DFT results

GeAs₂O₇ (#176)
functional: HSE06
V/N: 13.8 Å^3/atom

NbMo2Si3C6 (P3m1)
functional: HSE06
remark: doubtful: it includes the strain energy of another functional's geometry
formation energy: 0.20 eV atom⁻¹

RuIrCu₂Al₂ (#42)
functional: PBEsol
bulk modulus B0: 195 GPa

TiNb₃CN₃ (#156)
functional: PBEsol
V/N: 10.5 Å^3/atom

MnZn12 (Im-3)
functional: r2SCAN+rVV10
magnetic moment: 0.26 μB/atom

calcium metagermanate wollastonite (#2), ε_biax = +1.6% in the (001) plane
functional: PBEsol
energy relative to the unstrained structure: 3.339 meV per atom
mean in-plane stress (negative in compression): 2.518 GPa

Sr2NiAu (P63/mmc)
functional: r2SCAN
theoretical density: 5.516 g/cm^3
average nearest-neighbour interatomic distance: 2.868 Å
cell length a: 4.378 Å
mean distance d_avg of the 3 nearest atoms from the Au site: 2.528 Å

KAgO2 (Pmmm)
functional: SCAN
effective mass of electrons: 0.76 m₀